Computed values

triclinic C13H14N2O3 in P-1, No. 2 | r2SCAN+rVV10 | calculated band gap: 2.42 eV
monoclinic F4H8N2Zn in P21/c, No. 14 | r2SCAN+SOC | valence spin splitting: 0.00 meV | valence spin splitting coefficient α: 0.00 eV Å | conduction spin splitting: 0.00 meV | conduction spin splitting coefficient α: 0.00 eV Å
Hf2Ir5Pt in Pbam | r2SCAN | nearest neighbours (Hf–Ir): 2.76 Å | nearest neighbours (Ir–Ir): 2.77 Å | nearest neighbours (Ir–Pt): 2.79 Å
monoclinic HHoO5S in P21/c, No. 14 | HSE06 (remark: 4f levels left out) | calculated band gap: 7.69 eV